Simulation summary

KTlBr₂ [P4/mmm] | SCAN (remark: doubtful: it includes the strain energy of another functional's geometry) | mixing enthalpy with respect to Fm-3m KBr and Fm-3m TlBr -3.540 meV per atom